DFT results

Task: estimate the r2SCAN+rVV10 result for RbK3Zn4Br12 (R32).
Answer: Br 4p electron count per atom (filled states) 5.7 and normalized first moment of the occupied Br 4p projected density of states about the VBM -0.91 eV

Task: estimate the r2SCAN+rVV10 result for AuBi<sub>2</sub>As (R-3m).
Answer: As 4s electron count per atom (filled states) 1.8, As 4s-band center vs. E<sub>F</sub> (occupied states) -10.66 eV, As 4p electron count per atom (filled states) 3.5 and As 4p-band center vs. E<sub>F</sub> (occupied states) -3.00 eV

Task: estimate the r2SCAN meta-GGA result for Ba<sub>2</sub>RhAu<sub>3</sub>In<sub>4</sub> (P-4m2).
Answer: In 5s electron count per atom (filled states) 1.4, In 5s-band center vs. E<sub>F</sub> (occupied states) -5.48 eV, In 5p electron count per atom (filled states) 2.3 and In 5p-band center vs. E<sub>F</sub> (occupied states) -2.66 eV

Task: estimate the r2SCAN meta-GGA result for MnFeIrSi (F-43m).
Answer: Mn 3d electron count per atom (filled states) 5.7, Mn 3d-band center vs. E<sub>F</sub> (occupied states) -3.04 eV, Fe 3d electron count per atom (filled states) 7.0, Fe 3d-band center vs. E<sub>F</sub> (occupied states) -1.97 eV, Ir 5d electron count per atom (filled states) 8.1 and Ir 5d-band center vs. E<sub>F</sub> (occupied states) -4.19 eV

Task: estimate the r2SCAN meta-GGA result for Gd<sub>2</sub>OsB<sub>6</sub> (Pbam).
Answer: B 2p electron count per atom (filled states) 2.4 and B 2p-band center vs. E<sub>F</sub> (occupied states) -4.39 eV

Q: What does r2SCAN meta-GGA give for Zr<sub>6</sub>NiSn<sub>2</sub> (P-62m)?
A: The Zr 4d electron count per atom (filled states) is 3.1, the Zr 4d-band center vs. E<sub>F</sub> (occupied states) is -1.48 eV, the Ni 3d electron count per atom (filled states) is 8.7, the Ni 3d-band center vs. E<sub>F</sub> (occupied states) is -2.59 eV, the Sn 5s electron count per atom (filled states) is 1.3 and the Sn 5s-band center vs. E<sub>F</sub> (occupied states) is -7.80 eV.

Task: estimate the r2SCAN+U result for Sc<sub>2</sub>AlCrO<sub>6</sub> (R3).
Answer: Sc 3d electron count per atom (filled states) 1.2, normalized first moment of the occupied Sc 3d projected density of states about the VBM -3.47 eV, Al 3p electron count per atom (filled states) 0.6, normalized first moment of the occupied Al 3p projected density of states about the VBM -4.56 eV, Cr 3d electron count per atom (filled states) 4.1 and normalized first moment of the occupied Cr 3d projected density of states about the VBM -2.05 eV

Task: estimate the r2SCAN+rVV10 result for C<sub>12</sub>H<sub>8</sub>FeN<sub>10</sub> (C2/m).
Answer: Fe 3d electron count per atom (filled states) 6.5, normalized first moment of the occupied Fe 3d projected density of states about the VBM -1.26 eV, C 2p electron count per atom (filled states) 2.3, normalized first moment of the occupied C 2p projected density of states about the VBM -5.94 eV, N 2p electron count per atom (filled states) 3.2 and normalized first moment of the occupied N 2p projected density of states about the VBM -5.04 eV

Q: What does r2SCAN+rVV10 give for LaYO<sub>2</sub>Br<sub>2</sub> (P4mm)?
A: The O 2p electron count per atom (filled states) is 4.8, the normalized first moment of the occupied O 2p projected density of states about the VBM is -1.74 eV, the Br 4p electron count per atom (filled states) is 5.4 and the normalized first moment of the occupied Br 4p projected density of states about the VBM is -1.45 eV.

Q: What does r2SCAN meta-GGA give for BiVO<sub>4</sub> (bismuth vanadate) (Cmcm)?
A: The Bi 6s electron count per atom (filled states) is 1.8, the normalized first moment of the occupied Bi 6s projected density of states about the VBM is -8.39 eV, the Bi 6p electron count per atom (filled states) is 1.1, the normalized first moment of the occupied Bi 6p projected density of states about the VBM is -4.58 eV, the V 3d electron count per atom (filled states) is 3.0 and the normalized first moment of the occupied V 3d projected density of states about the VBM is -3.88 eV.

Q: What does r2SCAN meta-GGA give for GaKP2S7 (C2)?
A: The S 3p electron count per atom (filled states) is 4.5 and the normalized first moment of the occupied S 3p projected density of states about the VBM is -2.29 eV.

Task: estimate the r2SCAN meta-GGA result for ordered V<sub>2</sub>Ga<sub>2.5</sub>Al<sub>0.5</sub> (P4/m).
Answer: Al 3p electron count per atom (filled states) 2.3 and Al 3p-band center vs. E<sub>F</sub> (occupied states) -4.01 eV

Q: What does r2SCAN meta-GGA give for La<sub>3</sub>Ni<sub>2</sub>Al<sub>3</sub> (Cmcm)?
A: The La 5d electron count per atom (filled states) is 2.3, the La 5d-band center vs. E<sub>F</sub> (occupied states) is -1.85 eV, the La 4f electron count per atom (filled states) is 0.2, the La 4f-band center vs. E<sub>F</sub> (occupied states) is -1.25 eV, the Ni 3d electron count per atom (filled states) is 8.9 and the Ni 3d-band center vs. E<sub>F</sub> (occupied states) is -1.96 eV.

Q: What does r2SCAN+rVV10 give for C<sub>7</sub>H<sub>7</sub>ClCuNO (P2<sub>1</sub>/c)?
A: The C 2p electron count per atom (filled states) is 2.5, the normalized first moment of the occupied C 2p projected density of states about the VBM is -6.40 eV, the O 2p electron count per atom (filled states) is 4.6, the normalized first moment of the occupied O 2p projected density of states about the VBM is -5.08 eV, the Cl 3p electron count per atom (filled states) is 5.6 and the normalized first moment of the occupied Cl 3p projected density of states about the VBM is -4.31 eV.

Task: estimate the r2SCAN meta-GGA result for Cu2CdSiSeS3 (Cm).
Answer: Cu 3d electron count per atom (filled states) 9.8, normalized first moment of the occupied Cu 3d projected density of states about the VBM -1.65 eV, Cd 4d electron count per atom (filled states) 10, normalized first moment of the occupied Cd 4d projected density of states about the VBM -8.98 eV, Si 3p electron count per atom (filled states) 2.2 and Se 4p electron count per atom (filled states) 4.8

Q: What does r2SCAN meta-GGA give for La<sub>2</sub>NiIn<sub>8</sub> (P4/mmm)?
A: The La 5d electron count per atom (filled states) is 2.5, the La 5d-band center vs. E<sub>F</sub> (occupied states) is -2.28 eV, the La 4f electron count per atom (filled states) is 0.1, the La 4f-band center vs. E<sub>F</sub> (occupied states) is -1.20 eV, the Ni 3d electron count per atom (filled states) is 8.9 and the Ni 3d-band center vs. E<sub>F</sub> (occupied states) is -1.86 eV.

Task: estimate the r2SCAN+U result for CeAl2CmO6 (Imm2).
Answer: Cm 6d electron count per atom (filled states) 1.1, centre of the filled Cm 6d band with respect to the valence band maximum -5.08 eV, Cm 5f electron count per atom (filled states) 7.1, centre of the filled Cm 5f band with respect to the valence band maximum -2.97 eV, O 2p electron count per atom (filled states) 5.0 and normalized first moment of the occupied O 2p projected density of states about the VBM -4.66 eV

Task: estimate the r2SCAN meta-GGA result for Y<sub>2</sub>Au<sub>3</sub>Zn (Fmmm).
Answer: Y 4d electron count per atom (filled states) 2.2, Y 4d-band center vs. E<sub>F</sub> (occupied states) -2.62 eV, Au 5d electron count per atom (filled states) 9.6, Au 5d-band center vs. E<sub>F</sub> (occupied states) -4.88 eV, Zn 3d electron count per atom (filled states) 10 and Zn 3d-band center vs. E<sub>F</sub> (occupied states) -7.50 eV

Task: estimate the r2SCAN+rVV10 result for C<sub>6</sub>H<sub>5</sub>ClN<sub>2</sub>O (P2<sub>1</sub>/c).
Answer: C 2p electron count per atom (filled states) 2.6, normalized first moment of the occupied C 2p projected density of states about the VBM -4.91 eV, H 1s electron count per atom (filled states) 0.6, normalized first moment of the occupied H 1s projected density of states about the VBM -6.07 eV, O 2p electron count per atom (filled states) 4.7 and normalized first moment of the occupied O 2p projected density of states about the VBM -2.47 eV

Task: estimate the r2SCAN meta-GGA result for La<sub>3</sub>IrPd (P-1).
Answer: Pd 4d electron count per atom (filled states) 9.2 and Pd 4d-band center vs. E<sub>F</sub> (occupied states) -3.33 eV

Q: What does r2SCAN+rVV10 give for C<sub>12</sub>H<sub>15</sub>N<sub>3</sub>O<sub>4</sub> (P1)?
A: The N 2p electron count per atom (filled states) is 3.5 and the normalized first moment of the occupied N 2p projected density of states about the VBM is -5.10 eV.

Task: estimate the r2SCAN+U result for Fr2TlCrF6 (Fm-3m).
Answer: Tl 6s electron count per atom (filled states) 1.9, normalized first moment of the occupied Tl 6s projected density of states about the VBM -2.79 eV, Tl 6p electron count per atom (filled states) 0.5, normalized first moment of the occupied Tl 6p projected density of states about the VBM -4.76 eV, Cr 3d electron count per atom (filled states) 3.9 and normalized first moment of the occupied Cr 3d projected density of states about the VBM -1.84 eV

Task: estimate the r2SCAN+U result for BaCaTiF7 (P21/c).
Answer: Ba 5p electron count per atom (filled states) 6.0, normalized first moment of the occupied Ba 5p projected density of states about the VBM -12.38 eV, Ti 3d electron count per atom (filled states) 1.9, normalized first moment of the occupied Ti 3d projected density of states about the VBM -3.62 eV, F 2p electron count per atom (filled states) 5.7 and normalized first moment of the occupied F 2p projected density of states about the VBM -5.44 eV

Task: estimate the r2SCAN meta-GGA result for Rh<sub>5</sub>Zn<sub>6</sub>Ga (Immm).
Answer: Ga 4p electron count per atom (filled states) 2.8 and Ga 4p-band center vs. E<sub>F</sub> (occupied states) -4.27 eV